DFT results

Formula  Symmetry  Method  Result
InEu₂SbO₇  Imma  DFT (r2SCAN)  mean Bader charge on europium atoms 2.10 e; mean Bader charge on indium atoms 1.99 e; mean Bader charge on antimony atoms 3.07 e; mean Bader charge on oxygen atoms -1.32 e
PdNiLa₄  P4/mcc  DFT (r2SCAN)  mean Bader charge on lanthanum atoms 0.73 e; mean Bader charge on nickel atoms -1.46 e; mean Bader charge on palladium atoms -1.47 e
KMnCmWO6  P21  r²SCAN+U  mean Bader charge on potassium atoms 0.84 e; mean Bader charge on manganese atoms 1.58 e; ⟨q_Bader⟩(Cm) 2.16 e; mean Bader charge on tungsten atoms 3.15 e; mean Bader charge on oxygen atoms -1.29 e
V3Fe2Al2  R-3m  DFT (r2SCAN)  mean Bader charge on vanadium atoms 0.41 e; mean Bader charge on iron atoms -1.64 e; mean Bader charge on aluminum atoms 1.03 e
BeZn₃Se₄  P4̄3m  DFT (r2SCAN)  mean Bader charge on zinc atoms 0.83 e; mean Bader charge on beryllium atoms 1.64 e; mean Bader charge on selenium atoms -1.03 e
Ir₄Eu₃Ge₄  I4̄3m  DFT (r2SCAN)  mean Bader charge on europium atoms 1.37 e; mean Bader charge on iridium atoms -1.07 e; mean Bader charge on germanium atoms 0.05 e
WNb₄Ta₄  I4/mmm  DFT (r2SCAN)  mean Bader charge on tantalum atoms 0.14 e; mean Bader charge on niobium atoms 0.09 e; mean Bader charge on tungsten atoms -0.91 e
CaLa3Al8  P3m1  DFT (r2SCAN)  mean Bader charge on calcium atoms 1.27 e; mean Bader charge on lanthanum atoms 1.08 e; mean Bader charge on aluminum atoms -0.57 e
Pd₂Sr₅  C2/c  DFT (r2SCAN)  mean Bader charge on strontium atoms 1.00 e; mean Bader charge on palladium atoms -2.50 e
C₄H₁₂O₁₄P₂Zn  P1̄  r²SCAN+rVV10  mean Bader charge on zinc atoms 1.49 e; mean Bader charge on hydrogen atoms 0.47 e; mean Bader charge on carbon atoms 1.10 e; mean Bader charge on phosphorus atoms 3.87 e; mean Bader charge on oxygen atoms -1.38 e
IrCoCa₂O₆  P2₁/c  r²SCAN+U  mean Bader charge on calcium atoms 1.61 e; mean Bader charge on cobalt atoms 1.48 e; mean Bader charge on iridium atoms 2.22 e; mean Bader charge on oxygen atoms -1.15 e
RuHfSi₂  Immm  DFT (r2SCAN)  mean Bader charge on hafnium atoms 1.59 e; mean Bader charge on ruthenium atoms -1.02 e; mean Bader charge on silicon atoms -0.29 e
TiMo2NiP4  P-3m1  DFT (r2SCAN)  mean Bader charge on titanium atoms 1.43 e; mean Bader charge on molybdenum atoms 0.89 e; mean Bader charge on nickel atoms 0.21 e; mean Bader charge on phosphorus atoms -0.85 e
C₆H₁₀N₂₀O₆  P1̄  r²SCAN+rVV10  mean Bader charge on carbon atoms 1.46 e; mean Bader charge on hydrogen atoms 0.49 e; mean Bader charge on oxygen atoms -0.54 e; mean Bader charge on nitrogen atoms -0.52 e
CrFeAl  I4mm  DFT (r2SCAN)  mean Bader charge on chromium atoms 0.11 e; mean Bader charge on iron atoms -1.16 e; mean Bader charge on aluminum atoms 1.05 e
PtPd₂I₆  C2/m  r²SCAN+rVV10  mean Bader charge on palladium atoms 0.15 e; mean Bader charge on platinum atoms -0.01 e; mean Bader charge on iodine atoms -0.05 e